DFT results

At the HSE06 hybrid DFT level, MgZn4STe4 (I-4m2) (+4.5% uniaxial deformation along [110], cell otherwise fixed) shows a calculated smallest direct gap of 2.015 eV, an elastic strain energy of 11.19 meV/atom and a σ (uniaxial, tension positive) of 2.945 GPa. According to mBJ, TaNb2VO10 (Cm) (at 6 GPa) has a calculated smallest direct gap of 2.158 eV.